Calculations on La on Hf's site next to Ta on Hf's site in HfZrO4 (Pc) (polar orthorhombic phase, Hf and Zr in alternate (001) planes, charge -1, spin 1/2, about C1 symmetry, nucleus: Hf with 7 O at 2.04 to 2.27 Å, 5.11 Å from the atom with the most spin) with DD-PBE0 on HSE06 geometries yield an atomic spin population (Voronoi partitioning) of 0.000 electrons. With RPBE//r2SCAN+rVV10, we obtain for the reaction O-GeCl3* + Sb(SiMe3)3 → O-GeCl2(Sb(SiMe3)2)* + SiMe3Cl (ligand swap with a co-reactant; following O-H* + GeCl4 → O-GeCl3* + HCl; the grafted Ge is bonded to one O of the surface) on silanol-terminated SiO$_{2}$(101) in the α-cristobalite structure, α$_{OH}$ = 4.9 OH/nm² (single silanols only) (1.63 nm² cell) (remark: not checked against measurements) an overall reaction energy, from separated reactants to separated products of -0.84 eV, an overall reaction energy at the best site found, separated reactants to separated products of -0.99 eV, an E(adsorbed products) − E(separated reactants), before desorption of -0.62 eV and a desorption energy of the volatile product of -0.22 eV. With ωB97M-V/C-PCM//B3LYP-D4, we obtain for F⁻ attack on an Al(OH)F(H$_{2}$O)-NHAl(OH)$_{2}$(H$_{2}$O) cluster representing AlN with Al–N bond rupture in aqueous medium (3 further explicit waters, etchant at 1 mol/L, a path on which the metal first binds the new group) (remark: this method missed its lab check; includes the metal's uptake of water; the metal may hold too few waters; forms with a further bridge, which can be much lower, were left out) a ΔG of the reactant complex vs. separated reactants (25 °C) of -17.0 kJ mol⁻¹, a G(TS1) − G(separated reactants) for Al–F bond formation with H transfer at 25 °C of -2.6 kJ mol⁻¹, a relative Gibbs energy ΔG of the intermediate (bond uncleaved, incoming non-water group bound to the metal, 25 °C, separated reactants as zero) of -42.5 kJ mol⁻¹, a Gibbs free energy change ΔG on going from the separated reactants to the second TS (Al–N scission) at 25 °C of -6.5 kJ mol⁻¹ and a G(product complex) − G(separated reactants) at 25 °C of -86.0 kJ mol⁻¹. Calculations on the gas-phase protonolysis CuI + HN(CH$_{3}$)$_{2}$ → Cu(N(CH$_{3}$)$_{2}$) + HI with ωB97M-V//ωB97X-D3(BJ) (remark: this method missed its lab check on transition metals' reaction enthalpies) yield an enthalpy of reaction at 298 K of 193.0 kJ mol⁻¹, a free enthalpy of reaction Δ$_{r}$G at 100 °C and 1 bar of 194.4 kJ mol⁻¹, a free enthalpy of reaction Δ$_{r}$G at 200 °C and 1 bar of 194.5 kJ mol⁻¹, a free enthalpy of reaction Δ$_{r}$G at 300 °C and 1 bar of 194.5 kJ mol⁻¹ and a free enthalpy of reaction Δ$_{r}$G at 400 °C and 1 bar of 194.3 kJ mol⁻¹. Calculations on a Ga atom (with a share of the trapped electrons; neighbours O at 1.89, 1.93 and 2.00 Å; nearest metal Zn at 2.45 Å; 3.59 Å from the defect) at interstitial H (charge -1; as a hydroxyl; nearest metals Ga at 2.3 Å, Ga at 2.6 Å, Ga at 2.7 Å, Zn at 3.0 Å and Ga at 3.2 Å) in amorphous ternary oxide containing gallium and zinc in a mole ratio of 5 to 1 with HSE06 ΔSCF on r2SCAN geometries (remark: not checked against measurements; a learned potential made the glass; metals trap two of the electrons; includes a lasting rearrangement of the glass; without the cell's charged background, about 0.2 eV higher per unit of positive charge) yield a Ga 2p core-level binding energy shift relative to the Ga average in the defect-free film of -0.32 eV. Calculations on the reaction Rh(EtCp)(chd)* → Rh(cyclo[C(CHCH3)CHCHCHCH])(chd)* + H* on Rh(211) precovered with 1.1 (EtCp) per nm² (1.78 nm² cell, chd: 1,3-cyclohexadiene) with RPBE//rev-vdW-DF2 (remark: an adsorbate's ring lies on the surface, and has nearly left its metal; DFT didn't follow the whole path; the reactant is unbound in this method, so this means little) yield a forward barrier E$_{a}$,fwd, referenced to the adsorbed reactant of 0.73 eV. Calculations on near-interface V_Si in a SiO$_{2}$/Si$_{0.5}$Ge$_{0.5}$(001) stack (Si$_{0.5}$Ge$_{0.5}$ strained to Si) (4.9 Å into the Si0.5Ge0.5 from interface 1, at a site bonded to 2 Ge + 2 Si) with HISS (remark: one site in one model; one charge is only metastable; the defect moves or rebonds away from this site; a nearby site is lower; a lower state of another sort isn't counted; the same calculation in HSE06 missed its lab check) yield a thermodynamic charge transition level ε(-2/-3) referenced to the Si$_{0.5}$Ge$_{0.5}$ valence band maximum of 1.14 eV. Calculations on an O atom (bonded to 1 In and 2 Ga at 1.83 to 2.12 Å) (the lower in coupling of 2 such) in amorphous ternary oxide containing indium and gallium in a mole ratio of 1 to 5 (defect-free, quenched sample 7) with LAK on r2SCAN geometries (remark: such values missed their lab check; a learned potential made the glass) yield a ¹⁷O QCC (C_Q) of 4.74 MHz. Calculations on an N vacancy complexed with added hydrogen near the interface of a Si$_{3}$N$_{4}$ film with its Si(001) substrate (2.1 Å into the amorphous Si3N4 from interface 1) with HISS (remark: one site in one model; a lower state of another sort isn't counted; includes a wider rearrangement of the stack; the defect moves or rebonds away from this site; not checked against measurements) yield a H binding energy with respect to the isolated atom, Fermi energy at the valence-band edge of Si (positive if binding is favourable) of 4.65 eV and a dissociation energy to release a free H atom with the Fermi level at midgap of Si (positive if bound) of 5.36 eV. Calculations on Ga-site Cr impurity at the Lomer edge dislocation with As core in GaAs (#216) (Burgers vector 1/2⟨110⟩, line along ⟨110⟩, glide plane (001), core structure: 5/7 ring, one defect per 16.0 Å of line) with HSE06 on r2SCAN geometries (remark: the same calculation in r2SCAN missed its lab check in Si; may be much too strong, as the cell's other dislocations add to the shear; the crystal between the cell's cores is strongly sheared) yield a defect–dislocation interaction energy at defect charge q = 0, with attraction counted as positive of 0.65 eV. Calculations on a N–Ge defect pair (N$_{\mathrm{O}}$–Ge$_{\mathrm{Y}}$) in C-type Y$_{2}$O$_{3}$ (charge +3, spin 1/2, on the Y site with 6 O at a mean 2.28 Å, about C1 symmetry, nucleus: Y with 6 O at 2.18 to 2.42 Å, 3.3 Å from the atom with the most spin) with PBEsol on HSE06 geometries (remark: the isotropic part lacks core polarization) yield a ⁸⁹Y isotropic hyperfine coupling constant of -7.54 MHz and an A$_{dip}$(⁸⁹Y) (A∥ = A$_{iso}$ + 2A_dip) of -1.44 MHz. With PBEsol on HSE06 geometries, we obtain for a H–Cd defect pair (H$_{\mathrm{i}}$–Cd$_{\mathrm{Ga}}$) in zinc-blende GaP (charge -1, spin 1/2, about C3v symmetry, nucleus: H with 1 P at 1.51 Å, part of the defect and with the most spin) (remark: this charge is never the stable one) an isotropic component of the ¹H hyperfine tensor of 237 MHz, a ¹H dipolar hyperfine coupling T (A∥ = a$_{iso}$ + 2T) of 1.26 MHz and an atomic spin population (Voronoi partitioning) of 0.147 electrons.